We ran HSE12s+SOC on Zr2AuNiCu2In2 in P-4m2 and found that its volume is 16.9 Å³/atom.
When Pt3RuTi2Si4 in No. 115 (at a pressure of 15 GPa) is calculated with PET-OMat-S (machine-learned potential), the volume is 14.6 Å³/atom.
When Mo2TaS3Se3 in No. 8 (+1% biaxial strain parallel to (001)) is calculated with r2SCAN+D3(BJ), the volume is 19.9 Å³/atom.
We ran r2SCAN+rVV10 on Ge2MnTe4 in No. 166 (+1.5% biaxial strain parallel to (0001)) and found that its volume is 27.7 Å³/atom.